{"formula": "Cu", "sg": "Fm-3m", "case": "foreign Ag atom on the (111) crystal face, unreconstructed, with the A step (close-packed, with a square microfacet), on the vicinal (557) surface with terraces 12.4 Å wide, one Ag per 7.6 Å of step, with Ag in place of a step-edge Cu atom", "xc": "DFT (PBEsol)", "height relative to the unrelaxed step edge [Å]": 0.09, "lateral offset from the unrelaxed step edge toward the lower terrace [Å]": 0.06, "shortest Ag-Cu interatomic distance [Å]": 2.59}